Calculated properties

## α-cristobalite SiO2(101) surface with 4.9 Si-H groups per nm², HfCl4 adsorbed, cell footprint 1.63 nm²
r2SCAN+rVV10 results
remark: not checked against measurements
molecular adsorption energy (negative if bound): -0.38 eV

## amorphous Si3N4 with surface densities of 4.3 NH2 and 4.3 NH per nm², MoO2Cl2 adsorbed on a full inhibitor layer of trichloro(propyl)silane (bound by Si(nPr)Cl3 + H* → SiC3H7Cl2* + HCl; 2.6 per nm²), less one molecule per cell,, cell footprint 1.16 nm²
optB88-vdW//r2SCAN+rVV10 results
remark: not checked against measurements; one patch of a glass that a learned potential made; the slab has a lower form
molecular adsorption energy (negative if bound): -0.71 eV

## clean Ru(0001) surface, 1,2,4-triazole adsorbed, cell footprint 1.01 nm²
RPBE//r2SCAN+rVV10 results
remark: not checked against measurements
molecular adsorption energy (negative if bound): 0.17 eV

## bare W(110), (cyclopentadienyl)tris(dimethylamido)hafnium adsorbed on a full inhibitor layer of methanethiol (bound by MeSH → CH3S* + ½ H2; 8.1 per nm²), 1.48 nm² cell
rev-vdW-DF2//r2SCAN+rVV10 results
remark: not checked against measurements
molecular adsorption energy (negative if bound): -0.63 eV